First-principles data

tetragonal Ni-Pd-Au compound NiPd6Au [P4/mmm]; DFT (r2SCAN); site moments (Ni): 1.13 μB
triclinic C15H18N2O2S [P-1]; r2SCAN+rVV10; mean Bader charge (C): 0.08 e; mean Bader charge (H): 0.07 e; mean Bader charge (O): -1.40 e; mean Bader charge (N): -1.44 e; mean Bader charge (S): 3.19 e
AuPS2 [Cm]; r2SCAN+rVV10 shifted to the HSE06 gap; theoretical onset above band gap: 0.23 eV; onset of direct absorption at 10 per μm: 1.48 eV; direct absorption at 589 nm: 34 per μm; efficiency of an ideal solar cell 0.5 μm thick by direct absorption: 24.7 %
trigonal Sn3Te2Se [P-3m1]; r2SCAN+rVV10; field gradient Vzz (Te): 2.93 ×10²¹ V/m²; field gradient's asymmetry (Te): 0.00; field gradient Vzz (Se): -5.23 ×10²¹ V/m²; field gradient's asymmetry (Se): 0.00
monoclinic Pd-Pt-Sn compound Pd2PtSn4 [C2/m], 119Sn Mössbauer effect; DFT (r2SCAN); mean isomer shift against CaSnO3 or SnO2: 2.09 mm/s
T2-Nb5SiB2; DFT (r2SCAN); unscreened plasma energy of free electrons: 3.11 eV; least unscreened plasma energy over polarisations: 2.96 eV; lowest plasmon: 21.49 eV; sunlight absorbed by an opaque piece: 44 %; daylight through a 10 nm film: 21 %; width of hyperbolic range: 0.00 eV
orthorhombic CaRu2Si2 (calcium ruthenium silicide) [Fddd]; DFT (r2SCAN); field gradient Vzz (Ca): 2.79 ×10²¹ V/m²; field gradient's asymmetry (Ca): 0.68; quadrupole coupling size (Ca): 2.75 MHz; highest NQR line (Ca): 0.561 MHz; field gradient Vzz (Ru): 11.1 ×10²¹ V/m²; field gradient's asymmetry (Ru): 0.06
monoclinic Zr4NS5 [C2/m]; DFT (r2SCAN); states at the Fermi level: 0.25 per eV per atom